1. lapieite (CuNiSbS3), (010) facet, 7.4 Å film: vdW-DF2 (remark: doubtful: the gap is so narrow that the bands may be crossed or inverted) calculated band gap 0.1 eV
2. LaCo3CuC (space group #191), N replacing C, 1 in 6: r2SCAN density of states within about 0.4 eV of the Fermi level 0.690 states/eV per atom
3. Co2Ni3Si10 (space group #139), Ge replacing Si (site 1 of 3), 10% Ge: PBEsol+DMFT largest lasting moment of a d shell in the paramagnet 0.040 μB, largest instantaneous moment of a d shell 1.288 μB
4. KNa3H4S4 (space group P1): G0W0+BSE median energy of the optical transitions 8.218 eV
5. PrMnGe (space group #129), (100) facet, 4.0 Å film: PBEsol spin polarisation near the Fermi level 65.01 %, largest spin moment on one atom 2.746 μB
6. SrNbIr (space group #129): r²SCAN+D3(BJ) volume 25 Å³/atom
7. wurtzite InP (space group P63mc), Sb substituting for P, 1 in 18: r2SCAN lattice constant a 4.193 Å, lattice constant c 6.888 Å, mean distance from the doped site to its 4 nearest neighbours 2.756 Å, change in volume per atom 1.790 %
8. NbO2I (space group #62): LDA volume 18 Å³/atom
9. ordered Cd0.2Hg0.8Se0.1S0.3Te0.6 (space group #6): r2SCAN energy of mixing from CdHg4Se2Te3 and CdHg4S2Te3 in the R3m structure -0.151 meV/atom
10. MnCoGa (space group #107): r2SCAN density of states within about 0.2 eV of the Fermi level 0.177 states/eV per atom, mean Fermi velocity 9.340 10⁵ m/s, spin polarisation near the Fermi level 91.12 %, largest spin moment on one atom 3.624 μB
11. Y2Pt3ZnGa4 (space group #115), neutral antisite Zn on the Y sublattice, 30-atom cell: r²SCAN+SOC density of states within about 0.4 eV of the Fermi level 0.445 states/eV per atom
12. IrRhCo2 (space group I-4m2), Ni substituting for Rh, 1 in 9: r2SCAN (remark: doubtful) substitution energy -0.2 eV